Calculated properties

formula; symmetry; functional; result
RbMgZnCl5; C2/c; r2SCAN+rVV10; "electron effective mass along a direction 14° from [100] 0.48 mₑ; effective mass of electrons in the plane perpendicular to that direction 0.41 mₑ"
thallium tetrachloroaurate; C2/c; r2SCAN+rVV10; Cl 3p-band center vs. VBM (occupied states) -1.99 eV